Computed values

Q: What does r²SCAN give for orthorhombic Sr-La-Pd-Pt compound SrLaPdPt (No. 38)?
A: The interband imaginary permittivity ε″ at 0.5 eV is 40, the interband imaginary permittivity ε″ at 0.75 eV is 23, the interband imaginary permittivity ε″ at 1 eV is 12, the interband imaginary permittivity ε″ at 1.25 eV is 15, the interband imaginary permittivity ε″ at 1.5 eV is 20 and the interband imaginary permittivity ε″ at 2 eV is 12.

Q: What does r²SCAN give for monoclinic molybdenum nitride Mo<sub>2</sub>N<sub>3</sub> (No. 8)?
A: The interband imaginary permittivity ε″ at 0.5 eV is 6.5, the interband imaginary permittivity ε″ at 0.75 eV is 6.4, the interband imaginary permittivity ε″ at 1 eV is 7.0, the interband imaginary permittivity ε″ at 1.25 eV is 10, the interband imaginary permittivity ε″ at 1.5 eV is 12 and the interband imaginary permittivity ε″ at 2 eV is 15.

Q: What does r²SCAN give for rhombohedral Sc-Ag-Au-Zn compound Sc<sub>4</sub>AgAu<sub>2</sub>Zn (No. 166)?
A: The interband imaginary permittivity ε″ at 0.5 eV is 74, the interband imaginary permittivity ε″ at 0.75 eV is 24, the interband imaginary permittivity ε″ at 1 eV is 11, the interband imaginary permittivity ε″ at 1.25 eV is 8.8, the interband imaginary permittivity ε″ at 1.5 eV is 8.4 and the interband imaginary permittivity ε″ at 2 eV is 7.2.

Q: What does r²SCAN give for orthorhombic hafnium rhodium silicide HfRhSi<sub>2</sub> (No. 63)?
A: The interband imaginary permittivity ε″ at 3 eV is 13 and the interband imaginary permittivity ε″ at 5 eV is 10.